Computed values

Q: What does HSE06 on r2SCAN geometries give for a Zn atom (bonded to 4 O at 1.93 to 1.99 Å) in low-density amorphous structure of InGaZnO$_4$ at 5.24 grams per cubic centimetre (pristine, quenched model 1) (remark: such values missed their lab check; a learned potential made the glass)?
A: The nuclear quadrupole coupling constant C_Q of ⁶⁷Zn is 11.3 MHz.

Q: What does HSE06 on r2SCAN geometries give for a Zn atom (bonded to 4 O; 2.47 Å from the defect) at interstitial H (charge +1; as a hydroxyl; nearest metals Zn at 2.5 Å, Zn at 2.5 Å, Zn at 2.5 Å, Zn at 2.6 Å and Zn at 2.7 Å) in amorphous In-Zn oxide (In:Zn = 1:3) (remark: such values missed their lab check; a learned potential made the glass)?
A: The nuclear quadrupole coupling constant C_Q of ⁶⁷Zn is -11.8 MHz.